Simulation summary

## TaW$_{4}$Mo (space group Cmm2, #35)
r²SCAN results
cell volume per atom: 16.1 Å³ per atom

## LaPtGa$_{2}$Al (space group Imm2, #44)
BEEF-vdW results
cell volume per atom: 20.6 Å³ per atom